Simulation summary

r²SCAN+rVV10 predicts that MgInGaSe$_{4}$ (I$\bar{4}$, no. 82) has a vibrational free energy (50 K) of 29 meV/atom, a vibrational free energy (100 K) of 24 meV/atom, a vibrational free energy (200 K) of 2 meV/atom, a vibrational free energy (298 K) of -30 meV/atom, a vibrational free energy (600 K) of -173 meV/atom and a vibrational free energy (1000 K) of -421 meV/atom. DFT-r2SCAN gives strontium gallate (P2$_{1}$/c, no. 14) (remark: without LO-TO splitting) a top optical phonon of 783 cm-1. r²SCAN+rVV10 and r²SCAN gives In$_{2}$AlAs$_{3}$ (I$\bar{4}$m2, no. 119) a largest shear thickness coupling k2 of 0.0 %, a largest clamped film e31f of 0.05 C/m² and a largest harvesting figure of 0 GPa. DFT-r2SCAN predicts that magnesium scandium sulfide thiospinel has a strongest infrared line of 230 cm-1, a strongest infrared line's intensity of 3135 km/mol, a total infrared intensity of 4587 km/mol and a highest polar longitudinal frequency of 415 cm-1. r²SCAN+SOC gives p-type carriers in CuAlCOCl$_{4}$ (P$\bar{1}$, no. 2) (remark: The holes are so heavy that they may hop rather than move in bands, which the calculation assumes) a Seebeck coefficient at 300 K (doping 1e+18 per cm³) of 765 μV/K, a Seebeck coefficient at 300 K (doping 1e+19 per cm³) of 566 μV/K, a Seebeck coefficient at 300 K (doping 1e+20 per cm³) of 368 μV/K and a Seebeck coefficient at 300 K (doping 1e+21 per cm³) of 166 μV/K. r²SCAN+rVV10 predicts that ordered In$_{0.25}$Al$_{0.75}$Sb (P$\bar{4}$3m, no. 215) has a mean linear thermal expansion at 300 K of 4.7 ppm/K, a mean linear thermal expansion from 300 to 1000 K of 5.3 ppm/K, a fully quasi harmonic thermal expansion at 300 K of 4.8 ppm/K, a mean Gruneisen parameter at 300 K of 0.61, a thermal pressure at 300 K of 0.76 MPa/K and a zero point swelling of 0.35 % of volume. r²SCAN+SOC predicts that holes in MgHg2S3 (Imm2) (remark: The undoped crystal's own electrons and holes change the coefficient by 10 μV/K or more up to 10¹⁸ per cm³ at 900 K, and the second set's often at heavier doping and lower temperature too. Those values hang on the gap, and on giving electrons and holes the same relaxation time. r2SCAN usually makes a gap too narrow. HSE06 gives these bands a gap of 1.53 eV) has a Seebeck coefficient at 600 K (doping 1e+18 per cm³) of 655 μV/K, a Seebeck coefficient at 600 K (doping 1e+19 per cm³) of 458 μV/K, a Seebeck coefficient at 600 K (doping 1e+20 per cm³) of 270 μV/K and a Seebeck coefficient at 600 K (doping 1e+21 per cm³) of 119 μV/K. r²SCAN+U predicts that Ag$_{2}$FeScO$_{4}$ (P$\bar{3}$m1, no. 164) has a rms displacement at 298 K (O, c) of 0.075 Å and a rms displacement at 298 K (O, perpendicular to c) of 0.081 Å.